Simulation summary

Q: What does DFT-HSE06 give for Cu at the Mg position in chalcopyrite MgSnSb2 (1 out of 10)?
A: The computed largest eigenvalue gap in the neighborhood of the Fermi level is 0.871 eV and the computed energy separation between the highest filled and lowest empty states is 0.000 eV.

Task: estimate the r2SCAN+rVV10 result for Fe at the Co position in Sr2CoO2Cl2 (space group I4/mmm) (1 out of 5).
Answer: M_tot per cell 14.88 μ_B and maximum atom-resolved spin moment 3.515 μ_B

Task: estimate the DFT-PBEsol result for the (100) surface of ScCoNiGe2 (space group I-4m2) (5.7 Å film).
Answer: surface energy γ 1.9 J m⁻²

Task: estimate the mBEEF result for the (001) surface of CoNi2Al2 (space group I4/mmm) (7.2 Å film).
Answer: electronic density of states near the Fermi level (within about 0.2 eV) 0.717 states/eV per atom

Task: estimate the optB88-vdW result for the (110) surface of ZrSnS4 (space group Imma) (7.7 Å film).
Answer: ionisation energy 6.1 eV

Q: What does DFT-PBEsol give for the (110) facet of Zr2Ti2CrN5 (space group I4/mmm) (t_film = 6.6 Å)?
A: The magnetic moment is 0.3 μB/atom.

Task: estimate the SOGGA11 result for a neutral missing Ga atom in InGaSSe (space group Pmn2_1) (32-atom simulation cell).
Answer: computed largest eigenvalue gap in the neighborhood of the Fermi level 0.652 eV and computed energy separation between the highest filled and lowest empty states 0.000 eV

Q: What does r2SCAN+D3(BJ)+SOC give for the (11-20) facet of Ir7Rh2 (space group P-31m) (t_film = 9.4 Å)?
A: The WF is 5.3 eV.

Task: estimate the BLYP result for Ta substituting for Nb in Nb3In (space group Pm-3n) (1 in 24) (remark: doubtful: it includes the strain energy of another functional's geometry).
Answer: energy of substitution 0.2 eV

Task: estimate the AM05 result for a neutral Mg vacancy (site 2 of 2) in Mg2SnSiN4 (space group P21) (32-atom cell, from the pure elements) (remark: doubtful: it includes the strain energy of another functional's geometry).
Answer: ΔEf 6.6 eV

Task: estimate the DFT-HSE06 result for the (010) facet of MgPd6Zn5 (space group Cmmm) (t_film = 12.3 Å).
Answer: WF 4.2 eV

Q: What does DFT-PBEsol give for Sr3CaCd4P6 (space group Cm)?
A: The heat of formation is -0.7 eV per atom.

Q: What does rVV10 give for InGaSTe (space group P-3m1)?
A: The lowest q = 0 optical phonon frequency ν_opt (minus sign if imaginary) is 19.67 1/cm.

Q: What does BEEF-vdW give for the (100) surface of ZrAu2 (space group I4/mmm) (5.3 Å film) (remark: doubtful)?
A: The electronic density of states near the Fermi level (within about 0.2 eV) is 0.747 states/eV per atom.

Task: estimate the N12 result for the (11-20) surface of CaHgI2 (space group R-3m) (6.6 Å film) (remark: doubtful: it includes the strain energy of another functional's geometry).
Answer: surface energy γ 0.1 J m⁻²

Task: estimate the optB88-vdW result for the (100) facet of PtNi3 (space group I4/mmm) (t_film = 5.4 Å).
Answer: WF 5.1 eV

Task: estimate the DFT-PBEsol result for the (10-10) facet of UPdSn (space group P6_3/mmc) (t_film = 17.0 Å).
Answer: surface energy γ 1.4 J m⁻²

Task: estimate the OFR2 result for BaSrRu2O6 (space group Imm2).
Answer: heat of formation -1.9 eV per atom

Q: What does DFT-PBEsol give for Fe2AlGe (space group P4/mmm)?
A: The electronic density of states near the Fermi level (within about 0.4 eV) is 0.876 states/eV per atom, the maximum atom-resolved spin moment is 0.000 μ_B and the spin polarization near EF is -2.68 %.

Q: What does DFT-HSE06 give for the (100) facet of TlHF2 (space group I4/mcm) (t_film = 11.7 Å)?
A: The electron affinity is 2.8 eV.

Task: estimate the MEAM (force field) result for a neutral Mn vacancy (11-fold site) in Mn (manganese metal) (space group Cmcm) (24-atom supercell, referenced to the pure elements).
Answer: ΔEf 0.8 eV

Q: What does optB88-vdW give for a neutral H interstitial in Sr3CuSn3 (space group P-1) (28-atom simulation cell)?
A: The electronic density of states near the Fermi level (within about 0.4 eV) is 0.394 states/eV per atom.

Task: estimate the DFT-r2SCAN result for the (010) facet of Fe9Ge (space group C2/m) (t_film = 7.9 Å).
Answer: WF 4.7 eV

Task: estimate the DFT (LDA) result for a neutral missing Se atom in Y8As4PSe3 (space group R-3m) (32-atom simulation cell).
Answer: electronic density of states near the Fermi level (within about 0.4 eV) 0.324 states/eV per atom